Computed values

Formula; Symmetry; Theory; Mean distance from the Ti site to its 6 nearest neighbours [Å]
SnTiBr6; C2/m; HSE06+D3; 2.505
Bi3RuTi2O9; C2/m, no. 12; r2SCAN; 2.016
TiZr2Se3Te2S; Cm, no. 8; r²SCAN+D3(BJ); 2.655